Computed values

| Compound | Space group | Functional | Remark | Result |
|---|---|---|---|---|
| rhombohedral CaNaSCl | R3m, rhombohedral | optPBE-vdW | doubtful | hole mass (harmonic mean over directions) 1.362 m_e |
| hexagonal KInSi | P-6m2, hexagonal | DFT-r2SCAN | doubtful: the gap is so narrow that the bands may be inverted | hole mass (harmonic mean over directions) 0.371 m_e |
| triclinic SiGe3S4Se4 | P1, triclinic | DFT-r2SCAN | doubtful | hole mass (harmonic mean over directions) 0.948 m_e |
| triclinic Li2ZnGeTe2Se2 | P1, triclinic | DFT-PBEsol | - | hole mass (harmonic mean over directions) 0.344 m_e; shear modulus (Hill average) 13.37 GPa; Young's modulus (Hill average) 35.33 GPa; Poisson's ratio (Hill average) 0.321; longitudinal speed of sound in a polycrystal 3.344 km/s |
| rhombohedral ordered Sn0.6Si0.4 | R3m, rhombohedral | HISS | - | hole mass (harmonic mean over directions) 0.143 m_e |
| trigonal CsLiPbF6 | P312, trigonal | DFT-r2SCAN | doubtful: two programs disagree under PBEsol | hole mass (harmonic mean over directions) 3.110 m_e |
| orthorhombic KCuS | Cmcm, orthorhombic | N12 | doubtful | hole mass (harmonic mean over directions) 1.312 m_e |
| monoclinic Cs4AuLiAs2 | C2/m, monoclinic | DFT-PBEsol | doubtful | hole mass (harmonic mean over directions) 1.391 m_e |